DFT results

r2SCAN run on baddeleyite-type hafnium oxide, La substituting for Hf (La_Hf), q = -1 (remark: such values missed their lab check) finished: initial-state chemical shift of the oxygen 1s binding energy for one atom 4.3 Å from the centre of the defect, referenced to the perfect lattice = -0.34 eV, initial-state chemical shift of the oxygen 1s binding energy for one atom 4.6 Å from the centre of the defect, referenced to the perfect lattice = -0.44 eV